Computed values

1. CH3NC(CH3)(O)NCH3 adsorbed on Ru(0001): rev-vdW-DF2 nearest-neighbour N_ads–Ru_surf distance 2.09 Å, nearest-neighbour O_ads–Ru_surf distance 1.99 Å, longest C–N bond in the adsorbed species 1.55 Å, intra-adsorbate C–C bond length 1.52 Å, C–O bond length in the adsorbate 1.35 Å
2. the aqueous cleavage of the Ge-H bond of GeH(GeH3)2-H (a cluster model of germanium) by HO2⁻ (keeping its O-O bond), 3 further explicit waters, etchant at 1 mol/L, direct path with no adduct: ωB97M-V/SMD//B3LYP-D4 (remark: this method missed its lab check; the change with temperature is unreliable; ωB97M-V's barriers for Ge and SiGe are far above those from measured etch rates) Gibbs free energy barrier at 80 °C (largest rise from the reactants or any preceding minimum) 142.5 kJ mol⁻¹, log₁₀(k_TST/s⁻¹) per bond (80 °C, [etchant] = 1 M) -8.2
3. gas-phase reaction Mo(MeCp)(CO)2(NO) + NH3 → Mo(NH2)(CO)2(NO) + MeCpH: transition-state theory on r2SCAN-D4//PBE0-D3(BJ) (remark: not checked against measurements; the saddle lies below the separated products; the barrier from the reactants' complex may be much higher) log10 of the pseudo-first-order rate coefficient (s⁻¹) at 200 °C under 100 Pa of the co-reactant -12.2, log10 of the pseudo-first-order rate coefficient (s⁻¹) at 300 °C under 100 Pa of the co-reactant -9.7, log10 of the pseudo-first-order rate coefficient (s⁻¹) at 400 °C under 100 Pa of the co-reactant -7.9
4. In-doped layered hexagonal GaN (33.3% of cation sites, layers held flat), unstressed, disorder represented by a single Ga₃₂In₁₆N₄₈ quasirandom cell: DFT (PBEsol) (remark: not checked against measurements) energy difference from the wurtzite phase, E − E_wurtzite 405.5 meV per formula unit
5. gas-phase abstraction reaction of BBr₃ with CH₃ to give BBr₂ and CH₃Br: ωB97X-D3(BJ) d(C–Br) of the new bond in the second product 1.93 Å, Mayer bond order (MBO) of the newly formed C–Br bond in the second product 1.00, C Hirshfeld charge (product 2) -0.10 e
6. aqueous conversion of [Ba(HO2)(H2O)8]⁺ (capped square antiprismatic, singlet, ligand bound by 1 O, protonated at O) to [Ba(HO2)(H2O)6]⁺ (dodecahedral, singlet, ligand bound by 1 O and 1 OH, protonated at coordinated O), balanced by liquid water; ligand, in any protonation state: peroxide: ωB97M-V/SMD//B3LYP-D4 with 12 explicit outer waters and a learned potential's vibrations (remark: not checked against measurements; unsure by about 10 kJ/mol) change in standard Gibbs free energy at 25 °C 10.0 kJ mol⁻¹
7. amorphous SiO₂ with 4.1 OH/nm², tricarbonyl(trimethylenemethane)ruthenium adsorbed on a full inhibitor layer of butyltrihydroxysilane (bound by Si(nBu)(OH)3 + H* → SiC4H11O2* + H2O; 2.8 per nm²), less one molecule per cell,, 10 Pa gas pressure, 1.45 nm² cell: transition-state theory on HSE06-D3(BJ)//r2SCAN+rVV10 (remark: not checked against measurements; one patch of a glass that a learned potential made; the slab has a lower form; with estimated vibrations) common logarithm of the fraction of sites occupied by the intact molecule at equilibrium at 250 °C, disregarding reactions -8.1
8. amorphous InGaZnO₄ with 6.9 OH groups/nm², C atom (in C5HF6O2; bonded to H and 2 C) of reacted hexafluoroacetylacetone (enol) (split into C5HF6O2 (on Ga) and H (on O)), θ = 0.86 nm⁻²: HSE06 ΔSCF on r2SCAN+rVV10 geometries (remark: its lab check passed, but had no case like this; one small patch, and a learned potential made the glass; the surface is metastable, as it has a lower form; other products may be lower; less sure, as electrons probably drifted into a level that the hole pulls down) C 1s binding energy (referenced to the vacuum level of the adsorbate-free surface, calibrated to one measured line) 290.21 eV
9. O₂Si-back-bonded Si dangling bond near the SiO₂/Si(001) interface of model 2, 0.9 Å into the amorphous SiO2 from interface 1, total charge 0, reaction: Si-H + HCl → Si-Cl + H2: RPBE + transition-state theory with a kT/h prefactor (remark: one path at one site in one model; not checked against measurements) log10 of the ZPE-corrected forward rate constant in s⁻¹ at 125 °C -4.4, log10 of the ZPE-corrected forward rate constant in s⁻¹ at 400 °C 2.9, log10(k_rev/s⁻¹) with zero-point energy correction at 125 °C -2.3, log10(k_rev/s⁻¹) with zero-point energy correction at 400 °C 4.2
10. bare Mo(110), O atom (bonded to H and C, and to 2 Mo of the surface) of intact adsorbed EtOH, coverage 0.89 per nm²: r2SCAN ΔSCF on r2SCAN+rVV10 geometries O 1s core-level binding energy relative to E_F (calibrated against one experimental peak) 533.80 eV
11. CaCu₄In (F4̄3m), r2SCAN-optimized geometry: DFT (PBEsol) areal ballistic conductance for transport normal to the (001) plane 0.610 ×10¹⁵ S/m², areal ballistic conductance for transport normal to the (110) plane 0.661 ×10¹⁵ S/m², areal ballistic conductance for transport normal to the (111) plane 0.652 ×10¹⁵ S/m²
12. β-ZrF4(100), reaction Zr(acac)2* + F* + Hacac(g) → Zr(acac)3* + HF(g) at a top Zr atom (originally bonded to 6 F), 1.54 nm² cell: r2SCAN+rVV10 (remark: not checked against measurements; a state may be metastable; crowded by its periodic images) reaction energy of ligand uptake 0.28 eV
13. adsorbed CH₂CHCCH on Ir(211): rev-vdW-DF2 (remark: this method missed its lab check on binding energies) G_ads (harmonic), 10 Pa, 200 °C -2.74 eV, G_ads (harmonic), 10 Pa, 300 °C -2.42 eV, G_ads (harmonic), 10 Pa, 400 °C -2.11 eV
14. gallium arsenide, (Si_As–Si_Ga) defect complex, charge 0, C3v symmetry, local vibrational mode: the 4th highest of 4: DFT (r2SCAN) (remark: may lie within the host's longitudinal optical band) vibrational isotope shift Δν in the harmonic approximation with both Si atoms of the complex changed from ²⁸Si to ³⁰Si -3.5 cm^-1
15. reaction TiH₂Cl(g) + e⁻ → TiH₂(g) + Cl⁻(g): PBE0-D3(BJ)//ωB97X-D3(BJ) (remark: not checked against measurements) thermochemical onset at 0 K 1.13 eV
16. La/P co-substituted anatase TiO₂ with 1 La and 1 P on the Ti sublattice per 8 f.u., stress-free P1 structure, lowest-energy arrangement identified: DFT (PBEsol) (remark: not checked against measurements; the anatase cell is probably only metastable; the anatase cell is partly reconstructed) lowest Γ-point optical phonon frequency (24-atom cell, no LO-TO splitting) 56 cm^-1, maximum zone-center optical frequency ω_max for the 24-atom cell excluding LO-TO splitting 1070 cm^-1
17. Mg₃Au (P6₃cm), r2SCAN-optimized geometry: PBEsol + Boltzmann transport with a constant mean free path (remark: the same calculation in r2SCAN missed its lab check; may not be converged) apparent carrier concentration from the magnitude of the mean Hall coefficient at 295 K 7.47 ×10²² cm⁻³, μ_H(295 K) per nm of mean free path 0.529 cm² V⁻¹ s⁻¹
18. gaseous Si(CH2SiMe3)F3⁺, doublet, cation of: trifluoro(trimethylsilylmethyl)silane: ωB97X-D3(BJ) largest F-Si-F angle (at the central atom) 110 degrees
19. gas-phase DI channel e⁻ + SF₆ → 2e⁻ + SF₅⁺ + F: PBE0-D3(BJ)//ωB97X-D3(BJ) (remark: not checked against measurements) thermochemical onset at 0 K 13.90 eV
20. pristine α-Al₂O₃(0001), C atom (in C5HF6O2; bonded to 3 F and C; one of 2 alike) of reacted hexafluoroacetylacetone (enol) (split into C5HF6O2 (on Al) and H (on O)), θ = 0.73 nm⁻²: r2SCAN ΔSCF on r2SCAN+rVV10 geometries (remark: not checked against measurements; other products may be lower) initial-state part of the C 1s shift (relative to C bonded to 3 F and C in gaseous Hhfac, 1.32, 1.34, 1.35 and 1.54 Å from its heavy neighbours) 0.18 eV
21. aqueous cleavage of the Zr-O bond of Zr(OH)3-OSi(OH)3 (a cluster model of a silicate of Zr) by acid hydrolysis with H3O⁺, extra explicit H2O: 3, etchant: 1 mol/L, reaction type: hydrolysis: ωB97M-V/C-PCM//B3LYP-D4 (remark: this method missed its lab check; includes the metal's uptake of water; the metal may hold too few waters; forms with a further bridge, which can be much lower, were left out) Gibbs free energy of association of the separated reactants into the reactant complex at 25 °C -82.3 kJ mol⁻¹, G(TS) − ΣG(isolated reactants) for Zr–O bond cleavage at 25 °C 3.3 kJ mol⁻¹, Gibbs free energy change from the separated reactants to the product complex at 25 °C -49.8 kJ mol⁻¹
22. SiMe3(OH) adsorbed on TiN(111), with a full layer of NH in the places of the next N, adsorbed as the whole molecule, 1.08 per square nanometre: vdW-DF2 (remark: not checked against measurements; an idealized termination) ΔE_ads (negative means binding) -0.51 eV
23. oxygen vacancy near the a-HfO₂/a-In₂O₃ interface, z = 3.0 Å into a-HfO₂ (z = 0 at interface 2), bonding neighbors: 3 Hf, E_F = 0 at the a-In₂O₃ VBM, O₂ molecules as chemical potential reference: HISS (remark: one site in one model; a lower structure may be missing; not checked against measurements) defect formation energy in charge state +2 -2.53 eV
24. gaseous tetramethoxotitanium (Ti(OMe)4), O atom (bonded to C and Ti; one of 4 alike), isolated molecule: r2SCAN on r2SCAN+rVV10 geometries ground-state QTAIM charge of O -1.16 e, q_Bader(O) with the core hole (hole charge included) -0.68 e
25. amorphous mixed oxide of indium, gallium and zinc in the atomic proportions 1:1:2, Zn atom (bonded to 6 O; to 5 O without the defect; 2.66 Å from the defect) at interstitial H (charge +1; as a hydroxyl; nearest metals In at 2.5 Å, In at 2.6 Å, Zn at 2.7 Å, In at 2.8 Å and Zn at 2.8 Å): DFT (r2SCAN) (remark: not checked against measurements; a learned potential made the glass; without the cell's charged background, about 0.2 eV higher per unit of positive charge; with the core hole its sign may differ) Zn 1s BE shift (initial state only) vs. mean Zn BE of the defect-free film -0.22 eV, initial-state ΔBE(Zn 1s) vs. the same atom without the defect 0.18 eV
26. second transition state in the aqueous cleavage of the Si-Si bond of Si(OH)3-SiH3 (a cluster model of silicon) by H3PO4, 3 further explicit waters, etchant at 1 mol/L, associative path; at this point: Si-Si breaks and 3 H transfers: B3LYP-D4/C-PCM d(Si–Si) for the bond to the leaving group 3.339 Å, imag. freq. (abs. value) 72 cm^-1
27. an isolated pair of neutral Li and N atoms, lowest electronic state found, spin-unrestricted: scalar-relativistic r2SCAN twice the total spin projection (2S_z) at 0.25 Å 0.00, twice the total spin projection (2S_z) at 0.3 Å 0.00, twice the total spin projection (2S_z) at 0.35 Å 0.00, twice the total spin projection (2S_z) at 0.4 Å 0.00, twice the total spin projection (2S_z) at 0.45 Å 0.00, twice the total spin projection (2S_z) at 0.5 Å 0.00
28. Σ99 (771)[1-10] symmetric tilt grain boundary in diamond-cubic Si: DFT (PBEsol) (remark: from thin grains and few k-points, so it can be tenths of an eV off; a lower structure may exist; may depend on the cell's size) calculated band gap E_g 0.37 eV
29. bond scission of adsorbed SiCl(CH₃)₂ that gives Si(CH₃)₂* and Cl* on tungsten (110): r2SCAN+rVV10//rev-vdW-DF2 (remark: the same calculation in rev-vdW-DF2 missed its lab check) activation energy (E_a) relative to the adsorbed reactant state 0.04 eV
30. beta-silicon nitride, point defect Rhᵢ, spin-polarized, total moment 1 μB at charge state -2 and 0 μB at charge state -3: DFT (r2SCAN) (remark: one charge is never the lowest (negative U); the same atoms are lower as another defect; such values missed their lab check) emission linewidth at 0 K for hole capture by the -3 charge state 0.52 eV
31. amorphous indium zinc oxide with an atomic In:Zn ratio of 1:3, Zn atom (bonded to 3 O; to 4 O without the defect; 2.39 Å from the defect) at an O vacancy holding one H (charge +1; as H on metal; the missing O was bonded to 4 Zn; nearest metals Zn at 1.7 Å, Zn at 2.0 Å, Zn at 2.4 Å, Zn at 2.6 Å and Zn at 3.4 Å): DFT (r2SCAN) (remark: such values missed their lab check; a learned potential made the glass; includes a lasting rearrangement of the glass) nuclear quadrupole coupling constant C_Q of ⁶⁷Zn 49.8 MHz, asymmetry parameter of the nuclear quadrupole interaction 0.09
32. gas-phase reaction Si(CH3)3(N(CH3)2) + SiH3OH → Si(CH3)3(OSiH3) + HN(CH3)2, second reactant: a molecular model of a lone silanol, in its smallest model; surface modeled: silica: transition-state theory with Eckart tunneling on PBE0-D3(BJ)//ωB97X-D3(BJ) (remark: not checked against measurements) log10 of the high-pressure-limit rate constant (cm³ molecule⁻¹ s⁻¹) at 100 °C -21.6, log10 of the high-pressure-limit rate constant (cm³ molecule⁻¹ s⁻¹) at 200 °C -20.4, log10 of the high-pressure-limit rate constant (cm³ molecule⁻¹ s⁻¹) at 300 °C -19.6, log10 of the high-pressure-limit rate constant (cm³ molecule⁻¹ s⁻¹) at 400 °C -19.0